{"formula": "the reaction CH3CH2CH2* → CH3CH2CH* + H* on Ni-terminated δ-Ni2Si(100) (axes b < a < c)", "xc": "RPBE//rev-vdW-DF2", "activation barrier from the adsorbed reactant [eV]": 0.75}